Ba₂Zn₃Ga₄Sn in P-4m2, no. 115, neutral missing Ga atom (site 2 of 3), 30-atom cell; r²SCAN; DOS within ~0.4 eV of EF 0.335 states/eV per atom
La₄Ag₃Cu in P4/mmm, no. 123, Zn at the Ag position (8-fold site), 1 in 12; r²SCAN+SOC; DOS within ~0.4 eV of EF 0.956 states/eV per atom
PdNiZn₅ in P4/mmm, no. 123, neutral missing Ni atom, 28-atom cell; r²SCAN+rVV10; DOS within ~0.4 eV of EF 0.335 states/eV per atom
RuRhAl₂ in Fm-3m, no. 225, neutral missing Ru atom, 32-atom cell; r²SCAN (remark: doubtful); DOS within ~0.4 eV of EF 0.346 states/eV per atom
Pd2AsSe in P21/c, neutral As vacancy, 32-atom cell; PBEsol; DOS within ~0.4 eV of EF 0.467 states/eV per atom
Cu3Al in I4/mmm, Pd substituting for Cu (site 2 of 2), 6.67% Pd; PBEsol; DOS within ~0.4 eV of EF 0.309 states/eV per atom
Y₃Co₂Sn₃ in P-1, no. 2, Pb at the Sn position (3-fold site), 1 in 12; PBEsol; DOS within ~0.4 eV of EF 0.685 states/eV per atom
Ta₂V₂GeSi in P4mm, no. 99, Al at the Ge position, 1 in 4; r²SCAN; DOS within ~0.4 eV of EF 0.482 states/eV per atom
MgCo₆Zn₆ in Immm, no. 71, neutral missing Co atom (site 1 of 2), 26-atom cell; HSE06; DOS within ~0.4 eV of EF 0.242 states/eV per atom; spin polarization around the Fermi energy 15.13 %; total spin moment per cell 19.64 μB; maximum local spin moment 2.062 μB
L12 VRh₃, Mn at the vanadium position, 1 in 8; r²SCAN; DOS within ~0.4 eV of EF 0.733 states/eV per atom; spin polarization around the Fermi energy 7.81 %; total spin moment per cell 4.046 μB; maximum local spin moment 4.006 μB
Ta₇PbW₈ in C2/m, no. 12, far pair; HSE03; DOS within ~0.4 eV of EF 0.576 states/eV per atom
TaTi₃Si₂Ge₂ in Pmm2, no. 25, neutral missing Si atom (site 2 of 2), 32-atom cell; HSE06; DOS within ~0.4 eV of EF 0.450 states/eV per atom
RhPtGe in F-43m, no. 216, neutral Pt-on-Rh antisite defect, 24-atom cell; rev-vdW-DF2; DOS within ~0.4 eV of EF 0.321 states/eV per atom
Ag₅Al₇ in P2/m, no. 10, neutral Ag-on-Al antisite defect (next to 2 Ag and 10 Al), 24-atom cell; r²SCAN-L; DOS within ~0.4 eV of EF 0.331 states/eV per atom
W₂Mo₃N₅ in P-6m2, no. 187, P at the N position (site 1 of 3), 6.67% P; PBEsol; DOS within ~0.4 eV of EF 0.492 states/eV per atom
epsilon-tricobalt nitride, C at the N position, 1 in 6; HSE06 (remark: doubtful: the cell isn't fully relaxed); DOS within ~0.4 eV of EF 0.167 states/eV per atom; spin polarization around the Fermi energy -54.39 %; total spin moment per cell 37.01 μB; maximum local spin moment 2.343 μB
Ba₂Ag₃GaAl₄ in C222, no. 21, La at the Ba position, 1 in 6; r²SCAN; DOS within ~0.4 eV of EF 0.511 states/eV per atom
TaNbW₂C₃ in R3m, no. 160; HSE06; DOS within ~0.4 eV of EF 0.354 states/eV per atom
Nb₄AlGeC₂ in P-6m2, no. 187, neutral Ar interstitial, 32-atom cell; HSEsol; DOS within ~0.4 eV of EF 0.343 states/eV per atom
Ni₅Al₃ in Cmmm, no. 65, Cu at the Al position (next to 4 Al and 8 Ni), 1 in 12; r²SCAN; DOS within ~0.4 eV of EF 0.391 states/eV per atom
ScIrCoIn in F-43m, neutral Sc-on-In antisite, 32-atom cell; r²SCAN (remark: doubtful); DOS within ~0.4 eV of EF 0.369 states/eV per atom
TiNi₂Sn in Fm-3m, no. 225, Si at the Sn position, 1 in 8; HISS; DOS within ~0.4 eV of EF 0.356 states/eV per atom
MnRh₄NiGa₂ in P4/mmm, no. 123, Fe at the Ni position, 1 in 4; PBEsol; DOS within ~0.4 eV of EF 0.720 states/eV per atom; spin polarization around the Fermi energy 1.25 %; total spin moment per cell 26.84 μB; maximum local spin moment 3.523 μB
Mg₁₄GaSn in P-6m2, no. 187, neutral Ga-on-Mg antisite defect (next to 2 Ga and 10 Mg), 32-atom cell; HISS; DOS within ~0.4 eV of EF 0.354 states/eV per atom
Sc4RuAg in P4/mmm, neutral Ag-on-Sc antisite (next to 4 Ag and 9 Sc), 24-atom cell; HISS; DOS within ~0.4 eV of EF 0.497 states/eV per atom
Sc₃ZnGa₂ in P-3m1, no. 164, Sn at the Ga position (site 2 of 3), 1 in 12; r²SCAN; DOS within ~0.4 eV of EF 0.520 states/eV per atom
Ti2Ta2Ge3Si5 in C2, In substituting for Si (next to 4 Ge, 5 Si, 3 Ta and 2 Ti), 1 in 10; r²SCAN+rVV10; DOS within ~0.4 eV of EF 0.279 states/eV per atom
BaSn4Sb2 in R-3m; r²SCAN (remark: doubtful); DOS within ~0.4 eV of EF 0.431 states/eV per atom
(0001)-oriented Ni₂Se₃ surface in R-3c, no. 167, 5.2 Å film; LDA; DOS within ~0.4 eV of EF 0.900 states/eV per atom; spin polarization around the Fermi energy -12.98 %; maximum local spin moment 0.610 μB
BaIr2Sn2 in Cmme, Pt substituting for Ir (4-fold site), 1 in 12; LDA; DOS within ~0.4 eV of EF 0.649 states/eV per atom
NiCu₂Al in P4/mmm, no. 123, Zn at the Al position, 25% Zn; AM05; DOS within ~0.4 eV of EF 0.377 states/eV per atom
hafnium disilicide in C2/c, no. 15, Sb at the Si position (next to 4 Hf and 4 Si), 1 in 20; r²SCAN; DOS within ~0.4 eV of EF 0.285 states/eV per atom